formula, symmetry, case, theory, remark, result
clean Mo(110) surface, -, "N atom (bonded to 2 C and Si, and to Mo of the surface; one of 2 alike) of intact adsorbed SiH2(NEt2)2, adsorption density 0.65 nm⁻²", PBEsol ΔSCF on r2SCAN+rVV10 geometries, "not checked against measurements; at best metastable, as a reacted form is lower", "core-level N 1s binding-energy shift (relative to N bonded to 2 C and Si in gaseous SiH2(NEt2)2, after adding the adsorbate-free surface's work function) -0.04 eV"
HZO, Pc, "C replacing O paired with an interstitial H atom, O site, CN = 1 Hf + 2 Zr, ⟨d⟩ = 2.11 Å, M = 0 μB (q = +1) and 1 μB (q = 0)", HSE06 hybrid DFT, a lower electronic state was found; one charge is never the lowest (negative U); such values missed their lab check, "relaxation energy (charge +1, from the geometry of charge 0) 2.58 eV"
β-Si3N4(0001) bearing 6.0 NH2 groups and 6.0 NH groups per nm², -, "reaction N-H* + Mn(EtCp)2 → N-Mn(EtCp)* + EtCpH (first ligand exchange), 1.50 nm² surface cell", RPBE//r2SCAN+rVV10, r2SCAN+rVV10 missed its lab check on barriers; a higher saddle may lie on the way; a spin crossing wasn't calculated; the gas's spin state is unsure, transition-state energy (relative to the separated reactants) 1.88 eV
cubic rhodium aluminide, Pm-3m, "In diffusion by exchange with a vacancy, Rh-site species + V_Rh pair, chemical-potential range cut off by elemental precipitation or spontaneous vacancies, stability against other compounds not imposed", PBEsol on r2SCAN geometries, the same calculation in r2SCAN missed its lab check; may not be converged with the cell's size; an upper bound; diffusion in real samples may be far faster, activation energy of diffusion with equilibrium vacancies (Rh-rich) 5.08 eV; activation energy of diffusion with equilibrium vacancies (Al-rich) 3.15 eV
amorphous In-Ga oxide (In:Ga = 1:5), -, "Ga atom (with a share of the trapped electrons; neighbours O at 1.91, 1.91 and 1.94 Å; nearest metal Ga at 2.49 Å; 2.48 Å from the defect) at an O vacancy holding one H (charge -1; as H on metal; the missing O was bonded to 3 Ga; nearest metals Ga at 1.6 Å, Ga at 1.8 Å, Ga at 2.5 Å, Ga at 3.4 Å and Ga at 3.6 Å)", LAK on r2SCAN geometries, "such values missed their lab check; a learned potential made the glass; metals trap two of the electrons, and in HSE06 such forms are almost never as stable as charge +1", quadrupole coupling C_Q of ⁷¹Ga -23.4 MHz; field-gradient asymmetry η 0.70
the reaction Hf(HF)(NH)F2* → Hf(NH)F2* + HF* on Hf/N-terminated HfN(100), -, -, optB88-vdW//rev-vdW-DF2, "the same calculation in rev-vdW-DF2 missed its lab check; freeing the products takes more than this barrier; no saddle, as the path falls straight to the products; a reactant or product has no intact minimum; the top lies below the separated reactants or products", energy of the proposed path's top above the adsorbed reactant -0.08 eV
wurtzite AlN with B on 16.7% of the cation sites and Lu on 16.7% of the cation sites, -, "stress-free, one quasi-random Al32B8Lu8N48 cell, uniform polarization reversal through the layered hexagonal structure", r2SCAN+rVV10, not checked against measurements, "switching barrier 255.2 meV per formula unit; energy of the reversed state relative to the start, with the dopants left in place -16.6 meV per formula unit; spontaneous polarization (half the charge switched along c) 123.4 μC/cm²"
α-cristobalite SiO2(101) surface with 4.9 single silanol groups per nm², -, "band of the twist of CH2 bonded to C and O (mixed with the rock of CH3 bonded to C; one mode per cell) at the reacting site after the step O-H* + SiMe3(OEt) → O-SiMe2(OEt)* + CH4, cell area 1.6 nm²", GGA-PBEsol, such values missed their lab check in r2SCAN+rVV10; the product may have lower forms, harmonic wavenumber 1257 cm-1
cubic indium(III) oxide, -, "Zn replacing In, In site with O coordination number 6 and average bond distance 2.19 Å, supercell moment 2 μB for charge +1, 1 μB for charge 0", HISS + one-dimensional multiphonon theory with HSE06 coupling, "the same atoms are lower as another defect; the carrier changes its orbital on the way; from an extrapolated curve; other routes probably dominate; such values missed their lab check badly, and real capture can be far faster", direct multiphonon capture cross-section at 300 K (electron capture at charge +1) 4e-18 cm²
bare Co(0001) surface, -, "ordered monolayer of the alkyne C20H38 (R-C≡CH → RCC* + ½ H2, R = octadecyl), coverage 5.44 molecules nm⁻², 2 per surface cell", rev-vdW-DF2, this kind of calculation missed its lab check, "monolayer thickness (from the uncoated surface's top atom to the molecules', not counting H) 23.5 Å"
ZnSnO3 glass, -, "reaction Zn-O + NH3 → Zn-NH2 + H-O of one molecule with one Zn-O bond, one typical scissile bond of 2.1 Å, first coordination shell of the attacked Zn: 6 O, of the leaving O: 3 Zn, 1 Sn at 89°, 107° and 148° from the bond", r2SCAN+rVV10, "barely checked against measurements; a learned potential made the glass; other bonds change too; probably about 0.2 eV too low, to judge by coupled cluster on molecules; the search is unsure in glasses with a metal; includes the molecule's move from another atom, where it may react more easily", activation barrier (from the molecule's lowest state beside the bond) 0.54 eV
"ruthenium(0001) carrying a quarter monolayer of oxygen in hcp hollows, (2×2)", -, "band of the twist of CH2 bonded to C and Ru (mixed with the C-C stretch of CH bonded to two C and Pt; bend of CH bonded to two C and Pt; one mode per cell) at the reacting site after the step Pt(MeCp)Me3 → C9H15Pt* + H* (Pt(MeCp)Me3 dissociates at a C-H bond of the ring's methyl), cell area 1.0 nm²", r2SCAN+rVV10, the product may have lower forms, share of the named motion in the band 33 %
reaction Cu(P(CH3)3)(acac)* + H* → Cu(P(CH3)3)* + Hacac* on Al-terminated θ-CuAl2(001) precovered with 16.4 H per nm², -, "1.83 nm² cell, Hacac: acetylacetone (enol), acac: acetylacetonate", harmonic transition-state theory on rev-vdW-DF2, "this method missed its lab check on clean surfaces' barriers; the surface itself rearranges; a bond is so stretched that an adsorbate may be little more than its pieces; the layer rearranges into a higher form than its reference, and a lower one may exist; an adsorbed state may be short-lived; it may split as it lands; the barrier may be far too high, as the path may not begin at the reactant's lowest pose; may include a further rebuilding of the surface; only an estimate, as no saddle converged; may be too fast, as any rise to the separated fragments isn't counted", "log10 of the forward rate constant in s⁻¹ (200 °C, per site at unit coverages) -7.1; log10 of the forward rate constant in s⁻¹ (300 °C, per site at unit coverages) -3.4; log10 of the forward rate constant in s⁻¹ (400 °C, per site at unit coverages) -0.9"
a single Ni adatom on Al(110), -, -, transition-state theory on RPBE with r2SCAN+rVV10's prefactor, "the same calculation in r2SCAN+rVV10 missed its lab check on barriers; the adatom is metastable, as it's lower once it enters or rearranges the surface", rate per path of hopping in the easiest direction (25 °C) 140 s⁻¹; rate per path of hopping in the easiest direction (100 °C) 18000 s⁻¹; rate per path of hopping in the easiest direction (250 °C) 4.6e+06 s⁻¹; rate per path of hopping in the easiest direction (400 °C) 9.8e+07 s⁻¹
cubic tantalum metal, Im-3m, Ir on a lattice site, optB86b-vdW on r2SCAN geometries, not checked against measurements, solution energy (against bulk Ir) -1.78 eV
gas-phase reaction MoOCl4 + HBr → MoOBrCl3 + HCl, -, -, transition-state theory with Eckart tunneling on CCSD(T)//ωB97X-D3(BJ), "the same calculation in ωB97M-V missed its lab check on rates; its basis overbinds saddles with such heavy atoms, so the barrier is probably too low", "log10 of the rate constant in cm³ molecule⁻¹ s⁻¹ (100 °C, high-pressure limit) -18.7; log10 of the rate constant in cm³ molecule⁻¹ s⁻¹ (200 °C, high-pressure limit) -17.5; log10 of the rate constant in cm³ molecule⁻¹ s⁻¹ (300 °C, high-pressure limit) -16.7; log10 of the rate constant in cm³ molecule⁻¹ s⁻¹ (400 °C, high-pressure limit) -16.2"